Simulation summary

1. InIrRhTi in I-4m2, Mo(Ti) defect, 1 of 8 replaced: DFT (LDA) (remark: doubtful) net spin moment of the cell 0.778 μB